Calculated properties

At the r2SCAN+D3(BJ) level, Kr [P63/mmc] shows a cell volume per atom of 46.3 Å³ per atom.
At the vdW-DF-cx level, CoPtIr₂Si₄ [Pm] shows a cell volume per atom of 13.9 Å³ per atom.
According to DFT-LDA, diiron silicide [P3̄m1] (+0.5% biaxial strain in the (0001) plane) has a cell volume per atom of 10.2 Å³ per atom.
According to GGA-PBEsol, ScPd₂Ga₇ [I4/mmm] has a cell volume per atom of 16.9 Å³ per atom.
At the HSE06+D3(BJ) level, C₅H₅F₃GaN [P2₁/c] shows a cell volume per atom of 10.9 Å³ per atom.
At the r2SCAN meta-GGA level, TaPt₆Pb [Amm2] shows a cell volume per atom of 16.5 Å³ per atom.
At the N12 level, RbKTe5 [Cm] shows a cell volume per atom of 38.7 Å³ per atom.
According to GGA-PBEsol, CaMgPd₂Si₂ [P3̄m1] (-0.5% uniaxial strain along [11-20]) has a cell volume per atom of 17.8 Å³ per atom.
At the MACE-MPA-0 (machine-learned potential) level, Sn₂Ge₃O₈ [C2/m] shows a cell volume per atom of 15.2 Å³ per atom.
According to GGA-PBEsol, ScHfAu₄Si₂ [Amm2] has a cell volume per atom of 17.1 Å³ per atom.
At the PET-OMat-S (machine-learned potential) level, Co3CuAl2 [P3m1] (at 4.5 GPa) shows a cell volume per atom of 11.7 Å³ per atom.
According to r2SCAN+rVV10, PtSCl₂ [P1̄] (-2.4% biaxial strain in the (100) plane) has a cell volume per atom of 22.4 Å³ per atom.